Ba2MnTe3 (space group Pnma), (111) surface by DFT-r2SCAN → surface energy 0.45 J/m2
orthorhombic radium germanide Ra$_{2}$Ge (space group Pnma), (100) face by DFT-r2SCAN → surface energy 0.48 J/m2
rhombohedral BiSbTe$_{3}$ (space group R-3m), (10-17) face by r2SCAN+rVV10 → surface energy 0.40 J/m2
triclinic yttrium aluminum oxide Y$_{4}$Al$_{4}$O$_{11}$ (space group P1), (001) face by DFT-r2SCAN (remark: may be polar) → surface energy 1.79 J/m2
orthorhombic hafnium arsenide Hf$_{3}$As$_{2}$ (space group Pnma), (201) face by DFT-r2SCAN → surface energy 1.68 J/m2
orthorhombic hafnium aluminum germanide Hf$_{2}$AlGe$_{3}$ (space group Amm2), (102) face by DFT-r2SCAN → surface energy 1.40 J/m2
tetragonal yttrium germanide Y$_{11}$Ge$_{10}$ (space group I4/mmm), (001) face by DFT-r2SCAN → surface energy 1.23 J/m2
orthorhombic zinc titanium nitride ZnTi$_{6}$N$_{4}$ (space group Cmcm), (130) face by DFT-r2SCAN → surface energy 1.75 J/m2